Computed values

* CaPdZn₁₁ in #2, neutral Zn vacancy (site 6 of 7), 26-atom cell, μ_i = μ_i(pure element): HSE (remark: doubtful: it includes the strain energy of another functional's geometry) formation energy 0.81 eV
* In₆NPSb₄ in #25, neutral In vacancy (next to 1 N), 24-atom cell, μ_i = μ_i(pure element): r²SCAN formation energy 3.06 eV
* K2Mn3S4 in P2/c, neutral Mn vacancy (site 2 of 2), 36-atom cell, from the pure elements: PET-OMat-S (machine-learned potential) (remark: not the ground state) formation energy 0.60 eV
* La₂Ir₃CuAl₄ in #21, neutral Cu-on-Al antisite defect (site 1 of 3), 30-atom cell, μ_i = μ_i(pure element): rev-vdW-DF2 (remark: doubtful: it includes the strain energy of another functional's geometry) formation energy 1.23 eV
* Zr₄TiNbN₆ in #156, neutral Ti vacancy, 48-atom cell, μ_i = μ_i(pure element): r²SCAN+rVV10 (remark: doubtful: it includes the strain energy of another functional's geometry) formation energy 2.94 eV
* TiCrN in #129, neutral Cr vacancy, 24-atom cell, μ_i = μ_i(pure element): r²SCAN-L (remark: doubtful: it includes the strain energy of another functional's geometry) formation energy 2.07 eV
* Rb₂AgBr₃Cl in #38, neutral Cl vacancy, 28-atom cell, μ_i = μ_i(pure element): r²SCAN formation energy 1.21 eV
* Mg₂LaSi₂ in #139, neutral La-on-Mg antisite defect, 25-atom cell, μ_i = μ_i(pure element): GGA-PBEsol formation energy 0.91 eV
* Ti₂InGa in #123, neutral In vacancy, 32-atom cell, μ_i = μ_i(pure element): r²SCAN+D3(BJ)-ATM formation energy 2.30 eV
* Ca₂Pt₇ZnP₃ in #119, neutral Pt vacancy (site 1 of 4), 26-atom cell, μ_i = μ_i(pure element): rev-vdW-DF2 (remark: doubtful: it includes the strain energy of another functional's geometry) formation energy 1.51 eV
* WPtAl in I-4m2, neutral C interstitial, 24-atom cell, from the pure elements: r²SCAN+rVV10 (remark: doubtful: it includes the strain energy of another functional's geometry) formation energy 1.24 eV
* Zr2Nb in P4/nmm, neutral Nb vacancy, 24-atom cell, Nb-rich: r²SCAN+SOC (remark: doubtful: it includes the strain energy of another functional's geometry) formation energy 2.11 eV
* Ca₅MgZn₂ in #69, neutral Zn-on-Mg antisite defect, 32-atom cell, μ_i = μ_i(pure element): rev-vdW-DF2 (remark: doubtful: it includes the strain energy of another functional's geometry) formation energy -0.22 eV
* La₂Ni₃AuAs₄ in #115, neutral As vacancy (site 3 of 3), 40-atom cell, μ_i = μ_i(pure element): HSE (remark: doubtful: it includes the strain energy of another functional's geometry) formation energy 1.50 eV
* Li2ClBr in P-4m2, neutral Cl vacancy, 32-atom cell, from the pure elements: HSE (remark: doubtful: it includes the strain energy of another functional's geometry) formation energy 4.79 eV
* CsMnTe2 in P-1, neutral Li interstitial, 32-atom cell, from the pure elements: GGA-PBEsol formation energy -0.49 eV
* LaAuS₂ in #51, neutral Au-on-La antisite defect, 32-atom cell, μ_i = μ_i(pure element): MACE-MPA-0 (machine-learned potential) formation energy 6.81 eV
* Sn₃GeSi₈ in #156, neutral Si vacancy (site 3 of 8), 48-atom cell, μ_i = μ_i(pure element): PET-OMat-S (machine-learned potential) formation energy 1.18 eV
* PtCuPS₂ in #36, neutral Cu-on-Pt antisite defect, 30-atom cell, μ_i = μ_i(pure element): PET-OMAD-S (machine-learned potential) formation energy 2.06 eV
* Cd₈Se₅Te₃ in #6, neutral Te-on-Se antisite defect (site 2 of 5), 32-atom cell, μ_i = μ_i(pure element): optB88-vdW (remark: doubtful: it includes the strain energy of another functional's geometry) formation energy 0.46 eV
* Pb₃TeO₄I₂ in #5, neutral Pb vacancy (site 3 of 3), 30-atom cell, μ_i = μ_i(pure element): r²SCAN+rVV10 formation energy 4.48 eV
* Hf₆GeAs₂ in #157, neutral As vacancy, 27-atom cell, μ_i = μ_i(pure element): HSE (remark: doubtful: it includes the strain energy of another functional's geometry) formation energy 4.52 eV
* Zr₂AuZn in #123, neutral Zn-on-Au antisite defect, 32-atom cell, μ_i = μ_i(pure element): PET-OMat-S (machine-learned potential) formation energy 0.53 eV
* aluminate sodalite Cd₄Al₆O₁₂S, neutral Al-on-Cd antisite defect, 46-atom cell, μ_i = μ_i(pure element): LDA (remark: doubtful: it includes the strain energy of another functional's geometry) formation energy -1.68 eV